First-principles data

[PBEsol on HSE06 geometries] α-Al2O3 in R-3c, Re on Al's site, charge +1, spin 3/2, about C3 symmetry, nucleus: Re with 6 O at 1.98 to 2.02 Å, part of the defect and with the most spin (remark: transition-metal guests' couplings missed their lab check; the orbital term is left out, and may be large): anisotropic ¹⁸⁷Re hyperfine constant b (A∥ = a + 2b) = 4.07 MHz